{"formula": "Bi₂Ti₃O₉", "sg": "Cc", "xc": "r²SCANh", "formation energy [eV/atom]": -2.60}
{"formula": "ZnTiMoO6", "sg": "Pbcn", "xc": "r²SCANh", "formation energy [eV/atom]": -2.43}
{"formula": "AlB2-type manganese diboride", "xc": "r2SCAN", "formation energy [eV/atom]": -0.34, "experimental value": "formation enthalpy = -94.1 kJ/mol, or -0.325 eV/atom (hexagonal, 298.15 K)"}
{"formula": "SbSiTe₃", "sg": "P-31m", "xc": "HSE06+D3", "formation energy [eV/atom]": -0.12}
{"formula": "PbSn3O8", "sg": "Immm", "xc": "r²SCAN+rVV10", "formation energy [eV/atom]": -1.71}
{"formula": "Sc6ZrTe9", "sg": "P-31m", "xc": "r2SCAN", "formation energy [eV/atom]": -1.32}
{"formula": "NbNOF6", "sg": "P-1", "xc": "r²SCAN+rVV10", "formation energy [eV/atom]": -2.48}
{"formula": "InGa2Se3S", "sg": "Cc", "xc": "r²SCAN+rVV10", "formation energy [eV/atom]": -0.68}
{"formula": "Pd₂HfSe₂S₄", "sg": "P-3m1", "xc": "r²SCAN+rVV10", "formation energy [eV/atom]": -0.76}
{"formula": "MgScN₂", "sg": "R-3m", "xc": "r2SCAN", "formation energy [eV/atom]": -1.19}
{"formula": "Ag₂CdSnTe₄", "sg": "I-4", "xc": "r2SCAN", "formation energy [eV/atom]": -0.28}
{"formula": "LuCu₃O₃", "sg": "Im-3", "xc": "r²SCANh", "formation energy [eV/atom]": -1.64}